Calculated properties

* MgIn3(111) surface in #221, 8.0 Å thick layer: GGA-PBE average nearest-neighbor distance ⟨dNN⟩ 3.228 angstrom, slab thickness d between the centres of the outermost atoms 5.485 angstrom, smallest interatomic separation 3.176 angstrom
* Ca2NBr(11-20) surface in #166, 3.7 Å thick layer: GGA-PBEsol average nearest-neighbor distance ⟨dNN⟩ 2.378 angstrom, slab thickness d between the centres of the outermost atoms 2.501 angstrom, smallest interatomic separation 2.184 angstrom
* BaTiNi2Sb2(11-20) surface in #160, 6.4 Å thick layer: GGA-PBEsol average nearest-neighbor distance ⟨dNN⟩ 2.515 angstrom, slab thickness d between the centres of the outermost atoms 4.974 angstrom, smallest interatomic separation 2.224 angstrom
* VTaNbC3(010) surface in #44, 4.4 Å thick layer: GGA-PBE average nearest-neighbor distance ⟨dNN⟩ 2.101 angstrom, slab thickness d between the centres of the outermost atoms 2.396 angstrom, smallest interatomic separation 2.068 angstrom
* VTaC2 in R-3m, (10-10) surface, 4.4 Å film: GGA-PBE average nearest-neighbor distance ⟨dNN⟩ 1.988 angstrom, slab thickness d between the centres of the outermost atoms 3.453 angstrom, smallest interatomic separation 1.881 angstrom
* In3Al3P3Sb2As(10-10) surface in #157, 18.9 Å thick layer: GGA-PBE average nearest-neighbor distance ⟨dNN⟩ 2.519 angstrom, slab thickness d between the centres of the outermost atoms 18.14 angstrom, smallest interatomic separation 2.350 angstrom
* PbCdSe2(100) surface in #31, 4.0 Å thick layer: GGA-PBEsol average nearest-neighbor distance ⟨dNN⟩ 2.726 angstrom, slab thickness d between the centres of the outermost atoms 1.913 angstrom, smallest interatomic separation 2.702 angstrom
* MgCdZn2O4 in Cm, (010) surface, 6.7 Å film: GGA-PBEsol average nearest-neighbor distance ⟨dNN⟩ 1.938 angstrom, slab thickness d between the centres of the outermost atoms 5.296 angstrom, smallest interatomic separation 1.861 angstrom
* α-GeTe(11-20) surface in #160, 8.3 Å thick layer: GGA-PBEsol average nearest-neighbor distance ⟨dNN⟩ 2.771 angstrom, slab thickness d between the centres of the outermost atoms 6.457 angstrom, smallest interatomic separation 2.770 angstrom
* CoNiSi4, thin (11-20)-oriented layer, ~9 Å thick ({110} of the parent cubic lattice), outermost Co replaced by Ru: GGA-PBEsol average nearest-neighbor distance ⟨dNN⟩ 2.302 angstrom, height difference Δz between the highest and lowest atoms 7.858 angstrom, distance from a substituent to the closest unsubstituted atom of the slab 2.387 angstrom
* NiPtGeSi(100) surface in #31, 3.6 Å thick layer: GGA-PBEsol average nearest-neighbor distance ⟨dNN⟩ 2.366 angstrom, slab thickness d between the centres of the outermost atoms 2.958 angstrom, smallest interatomic separation 2.326 angstrom
* zinc-blende GaBi(110) surface, 13.4 Å thick layer: GGA-PBEsol average nearest-neighbor distance ⟨dNN⟩ 2.732 angstrom, slab thickness d between the centres of the outermost atoms 11.79 angstrom, smallest interatomic separation 2.718 angstrom